Simulation summary

## 4H-SiC in P6<sub>3</sub>mc, no. 186, titanium–carbon defect pair (Ti<sub>Si</sub>–C<sub>i</sub>), polytype 4H, defect charge -2, positions: Si (4-fold C coordination, 1.88-1.89 Å) and C (4-fold Si coordination, 1.88-1.90 Å)
DFT (r2SCAN) results
remark: such values missed their lab check
initial-state C 1s core-level binding energy shift relative to the pristine crystal for an atom 1.0 Å from the defect center: -2.12 eV
initial-state C 1s core-level binding energy shift relative to the pristine crystal for an atom 1.4 Å from the defect center: -2.07 eV
initial-state C 1s core-level binding energy shift relative to the pristine crystal for an atom 2.3 Å from the defect center: -1.64 eV
initial-state C 1s core-level binding energy shift relative to the pristine crystal for an atom 2.6 Å from the defect center: -1.22 eV
initial-state C 1s core-level binding energy shift relative to the pristine crystal for an atom 2.8 Å from the defect center: -1.61 eV
initial-state C 1s core-level binding energy shift relative to the pristine crystal for an atom 2.9 Å from the defect center: -0.93 eV